Simulation summary

amorphous InGaZnO4 (cooled at 3 K/ps), O atom (neighbours Ga at 1.85 Å (which has 4 O), Zn at 1.96 Å (3 O), Zn at 1.99 Å (5 O); 2.73 Å from the defect) at an O vacancy (charge +1; the missing O was bonded to 1 In, 1 Ga and 1 Zn; nearest metals In at 1.8 Å, Ga at 2.2 Å, Zn at 2.2 Å, Zn at 2.8 Å and Ga at 3.0 Å) by HSE06 on r²SCAN geometries (remark: a learned potential made the glass; it may ionize in a larger cell; this form is never the stable one in HSE06) → integrated s spin density within the atom's PAW sphere 0.010 electrons, n_p↑ − n_p↓ within the atomic PAW sphere 0.042 electrons
amorphous Ga2O3, Ga atom (neighbours O at 1.80, 1.80, 1.87 and 1.88 Å; nearest metal Ga at 2.86 Å; 2.11 Å from the defect) at an O vacancy (charge +1; the missing O was bonded to 3 Ga; nearest metals Ga at 1.8 Å, Ga at 2.1 Å, Ga at 3.0 Å, Ga at 3.2 Å and Ga at 3.3 Å) by LAK on r²SCAN geometries (remark: a learned potential made the glass; this form is never the stable one in HSE06) → integrated s spin density within the atom's PAW sphere -0.001 electrons, n_p↑ − n_p↓ within the atomic PAW sphere 0.001 electrons, d-orbital spin population in the atom's PAW sphere 0.006 electrons
amorphous InGaZnO_x (In/Ga/Zn molar ratio 1/1/4), Zn atom (neighbours O at 1.86, 1.96 and 2.13 Å; H at 1.67 Å; nearest metal Ga at 2.68 Å; 1.67 Å from the defect) at interstitial H (charge 0; as H on metal; nearest metals Zn at 1.7 Å, Zn at 1.7 Å, Zn at 3.3 Å, Ga at 3.4 Å and In at 3.5 Å) by LAK on r²SCAN geometries (remark: a learned potential made the glass; the structure isn't a minimum in HSE06; this form is never the stable one in HSE06) → integrated s spin density within the atom's PAW sphere -0.001 electrons, n_p↑ − n_p↓ within the atomic PAW sphere 0.023 electrons, d-orbital spin population in the atom's PAW sphere 0.044 electrons
a-GaZnO (Ga:Zn = 5:1), O atom (neighbours Ga at 1.82 Å (which has 4 O), Ga at 1.88 Å (3 O), Zn at 2.18 Å (5 O); 2.97 Å from the defect) at an O vacancy holding one H (charge 0; as H on metal; the missing O was bonded to 3 Ga; nearest metals Ga at 1.5 Å, Ga at 1.8 Å, Ga at 2.1 Å, Ga at 3.2 Å and Ga at 3.7 Å) by r2SCAN (remark: a learned potential made the glass; this form is never the stable one in HSE06) → integrated s spin density within the atom's PAW sphere 0.007 electrons, n_p↑ − n_p↓ within the atomic PAW sphere 0.054 electrons
amorphous InGaZnO_x (In/Ga/Zn molar ratio 3/2/1), Ga atom (neighbours O at 1.82, 1.82 and 1.87 Å; nearest metal In at 3.20 Å; 1.78 Å from the defect) with the most spin in its sphere at an O vacancy (charge +1; the missing O was bonded to 1 In and 2 Ga; nearest metals Ga at 1.8 Å, Ga at 2.1 Å, In at 2.6 Å, Ga at 3.3 Å and Zn at 3.6 Å) by LAK on r²SCAN geometries (remark: a learned potential made the glass; it may ionize in a larger cell; this form is never the stable one in HSE06) → integrated s spin density within the atom's PAW sphere 0.087 electrons, n_p↑ − n_p↓ within the atomic PAW sphere 0.091 electrons, d-orbital spin population in the atom's PAW sphere 0.004 electrons
amorphous In-Ga-Zn oxide (In:Ga:Zn = 1:3:2), O atom (neighbours Ga at 1.87 Å (which has 5 O), Zn at 1.96 Å (4 O), In at 2.11 Å (5 O); H at 2.25 Å; 2.25 Å from the defect) at interstitial H (charge 0; as H on metal; nearest metals Zn at 1.9 Å, In at 2.2 Å, Ga at 2.2 Å, Ga at 3.1 Å and Ga at 3.3 Å) by HSE06 on r²SCAN geometries (remark: a learned potential made the glass; the structure isn't a minimum in HSE06; this form is never the stable one in HSE06) → integrated s spin density within the atom's PAW sphere 0.005 electrons, n_p↑ − n_p↓ within the atomic PAW sphere 0.151 electrons
amorphous In-Ga-Zn oxide (In:Ga:Zn = 3:1:2), In atom (neighbours O at 2.13, 2.17, 2.20, 2.20, 2.26 and 2.27 Å; nearest metal Zn at 3.18 Å; 4.9 Å from the defect) at an O vacancy holding one H (charge 0; as H on metal; the missing O was bonded to 3 In; nearest metals In at 2.0 Å, In at 2.2 Å, In at 2.4 Å, Zn at 3.4 Å and Zn at 3.5 Å) by LAK on r²SCAN geometries (remark: a learned potential made the glass; it may ionize in a larger cell; this form is never the stable one in HSE06) → integrated s spin density within the atom's PAW sphere 0.002 electrons, n_p↑ − n_p↓ within the atomic PAW sphere 0.000 electrons, d-orbital spin population in the atom's PAW sphere 0.000 electrons